Simulation summary

crystal, space group, case, functional, remark, EA [eV]
MgCd3Te4, "Cm, monoclinic", "(010)-oriented surface, d_slab = 11.5 Å", DFT-HSE06, -, 3.48
FeSbSe, "P2_1/c, monoclinic", "(010)-oriented surface, d_slab = 6.0 Å", r²SCAN+rVV10, -, 4.71
HgTlCl, "P4/nmm, tetragonal", "(100)-oriented surface, d_slab = 8.7 Å", TASK, -, 2.60
TlO3Cl, "R3m, rhombohedral", "(11-20)-oriented surface, d_slab = 8.9 Å", DFT-HSE06, -, 1.99
gallium monotelluride, "R-3m, rhombohedral", "freestanding sheet, 3-layer-thick film", GAM, -, 3.86
Y2S2Se, "Immm, orthorhombic", "(100)-oriented surface, d_slab = 12.0 Å", HSEsol, -, 3.02
Tl2PdHgCl6, "C2/m, monoclinic", "(100)-oriented surface, d_slab = 10.3 Å", HLE17, -, 5.76
Cd4SSe2Te, "I-42m, tetragonal", "(100)-oriented surface, d_slab = 15.3 Å", DFT-PBEsol, doubtful: the cell's symmetry or starting geometry may have kept it from a lower structure, 4.46
In2SSe2, -, "As substituting for Se (site 1 of 2) in a sheet, 1 in 8", HISS, doubtful, 4.79
CaTi2WO8, "C2/m, monoclinic", "(100)-oriented surface, d_slab = 3.5 Å", optB86b-vdW, -, 4.80
KNaCd2Sb2, "P-3m1, trigonal", "(11-20)-oriented surface, d_slab = 4.8 Å", DFT-r2SCAN, -, 2.69
NiGaO3, -, "(001)-oriented film, ~9 Å slab cut parallel to {0001} of the hexagonal parent structure, with Al occupying the outermost Ga sites", DFT-PBEsol, -, 5.69
stannite Cu2HgGeTe4, I-42m, "(100) surface, 15.3 Å film", HSEsol+SOC, -, 4.66
BeZn4S3Te2, "R3m, rhombohedral", "(11-20)-oriented surface, d_slab = 7.9 Å", DFT-r2SCAN, -, 3.16
BaO4, C2/c, "(100) surface, 4.9 Å film", DFT-r2SCAN, -, 4.38
antimony oxysulfide, "Cmc2_1, orthorhombic", "(100)-oriented surface, d_slab = 3.9 Å", DFT-r2SCAN, "doubtful: the cells may differ in a second way, such as a distortion that only some of them made, so their differences needn't come from the stated change", 4.03